| compound | symmetry | theory | mean atomic volume [Å³ per atom] |
|---|---|---|---|
| Mn₂La₂O₅N | C2 | r²SCAN | 11.6 |